Simulation summary

formula & system & functional & remark & free enthalpy of reaction ΔrG at 200 °C and 1 bar [kJ/mol] & free enthalpy of reaction ΔrG at 300 °C and 1 bar [kJ/mol] & free enthalpy of reaction ΔrG at 400 °C and 1 bar [kJ/mol] \\
\hline
gas-phase reaction HfCp2Cl2 + SiH3OSiOSiH3 → Hf(SiCl(OSiH3)2)Cp2Cl & second reactant: a molecular model of a twofold Si, which is a silylene; surface modeled: silica & ωB97M-V//ωB97X-D3(BJ) & not checked against measurements & -8.5 & 12.2 & 32.8 \\